First-principles data

| Crystal | Space group | Theory | Mean interatomic distance between tungsten and its 6 nearest neighbouring atoms [Å] |
|---|---|---|---|
| ordered SnWS₁.₅Se₂.₅ | #6 | rVV10 | 2.581 |
| ordered Mo₀.₅W₀.₅F₅ | #2 | r2SCAN+rVV10 | 1.873 |